Simulation summary

compound & space group & case & method & remark & result \\
\hline
alpha-quartz silica & P3221 & interstitial F next to N incorporated on the O sublattice, most stable geometry for each charge state & HSEsol & not checked against measurements & relaxation volume in charge state 0 12.7 Å³; strain derivative of the formation energy in charge state 0 under tensile biaxial strain in the (001) plane -51 meV/%; lowest slope of formation energy vs. tensile strain among defect orientations, uniaxial stress along [100], charge 0 -36 meV/%; maximum ∂E_form/∂ε over orientations, uniaxial tension along [100] with lateral relaxation, charge state 0 -3 meV/% \\
monoclinic gallium(III) oxide & - & O-site vacancy next to N incorporated on the O sublattice, lowest-energy structure on the migration pathway & DFT-PBEsol & a rival form or path lies close; not checked against measurements & ΔV_rel (q = -1, EF = EV) 0.9 Å³; charge-state -1 relaxation volume, Fermi level pinned to the conduction band edge -6.4 Å³ \\
wurtzite gallium nitride & - & In incorporated on the Ga sublattice, most stable geometry for each charge state & DD-r2SCAN & not checked against measurements & relaxation volume in charge state 0 7.3 Å³; strain derivative of the formation energy in charge state 0 under tensile biaxial strain in the (001) plane -148 meV/%; dE_f/dε (uniaxial stress ∥ [100], tensile ε > 0, q = 0) -50 meV/% \\
nickel monosilicide & Pnma & Ir incorporated on the Si sublattice & DFT-r2SCAN & - & Ω_rel (supercell size: 192 sites) 2.5 Å³; d_min(defect–Ni) 2.45 Å; displacement of the Ir defect atom from its site center 0.43 Å; QTAIM charge of the Ir defect atom -0.85 e \\
argutite (germania) & - & Ni incorporated on the Ge sublattice, most stable geometry for each charge state & DFT-HSE06 & not checked against measurements & ΔV_rel (q = -1, EF = EV) 2.4 Å³; charge-state -1 relaxation volume, Fermi level pinned to the conduction band edge -6.0 Å³ \\
Mo & Im-3m & H migration by the interstitial mechanism, at the highest saddle for diffusion in three dimensions, H next to 5 Mo & DFT-r2SCAN & rough, from a coarse k-mesh & V_rel 2.9 Å³ \\
IGZO & P2/m & Pt incorporated on the Ga sublattice, ordered cation arrangement, most stable geometry at each charge q & DFT-r2SCAN & not checked against measurements & ΔV_rel (q = -1, EF = EV) 7.2 Å³; charge-state -1 relaxation volume, Fermi level pinned to the conduction band edge 4.0 Å³; rate of change of the formation energy with equibiaxial tensile strain in (001), charge -1, Fermi level at the top of the valence band -191 meV/%; dE_f/dε (uniaxial stress ∥ [100], tensile ε > 0, q = -1, EF = E_VBM) 15 meV/% \\
β-silicon nitride & - & interstitial H next to interstitial H, most stable geometry for each charge state & DD-r2SCAN & not checked against measurements & relaxation volume in charge state 0 1.1 Å³; strain derivative of the formation energy in charge state 0 under tensile biaxial strain in the (001) plane -64 meV/%; dE_f/dε (uniaxial stress ∥ [100], tensile ε > 0, q = 0) -18 meV/% \\